First-principles data

- VCrB2 (Amm2): hybrid DFT (HSE06) volume 8.4 Å³ per atom
- Au2CdZn3AlGaS8 (P1): BLYP+D3 volume 21.0 Å³ per atom